Calculated properties

Crystal; System; Functional; Remark; log10(reaction probability per collision from the gas) at 300 °C, site blocking by the layer ignored
the reaction CH3CH2OH* → CH2CH2OH* + H* on Ru(0001) precovered with 9.8 O per nm²; 1.02 nm² cell; harmonic transition-state theory on r2SCAN+rVV10//rev-vdW-DF2; "the same calculation in rev-vdW-DF2 missed its lab check on clean surfaces' barriers; any barrier to entering the layer is left out"; -0.7
Rh(CH₂CHCH₂)₃* → Rh(CH₂CHCH₂)₂(CH₂CHCH)* + H* on Rh(111) already carrying 1.9 × 10¹⁴ CH₂CHCH₂/cm²; 1.57 nm² cell; harmonic transition-state theory on RPBE//rev-vdW-DF2; "the barrier may be far too high, as the path may not begin at the reactant's lowest pose; any barrier to entering the layer is left out; may be too fast, as any rise to the separated fragments isn't counted"; -15.2
the reaction HCOOH* → HCOO* + H* on Mo(321) precovered with 6.3 Br per nm²; 1.11 nm² cell; harmonic transition-state theory on rev-vdW-DF2; "this method missed its lab check on clean surfaces' barriers; any barrier to entering the layer is left out"; 0.0